Computed values

| compound | system | functional | remark | thermodynamic energy threshold E$_{thr}$ at 0 K [eV] |
|---|---|---|---|---|
| the gas-phase dissociative ionization e⁻ + NbF5(NCMe) → NbF4(NCMe)⁺ + F + 2 e⁻ | NCMe: acetonitrile | PBE0-D3(BJ)//ωB97X-D3(BJ) | not checked against measurements | 11.96 |
| gas-phase dissociative ionization e⁻ + Ti(OMe)3(OSiMe3) → Ti(OMe)3 + OSiMe3⁺ (rearranged) + 2 e⁻ | - | r2SCAN-D4//ωB97X-D3(BJ) | not checked against measurements | 11.02 |
| gas-phase ion-pair formation e⁻ + Nb(iPr)Cl4 → Nb(iPr)Cl3⁺ + Cl⁻ + e⁻ | - | ωB97M-V//ωB97X-D3(BJ) | not checked against measurements | 6.67 |
| the gas-phase dissociative electron attachment e⁻ + Cr(CO)5(PH3) → Cr(CO)4(PH3)⁻ + CO | - | PBE0-D3(BJ)//ωB97X-D3(BJ) | not checked against measurements | 0.14 |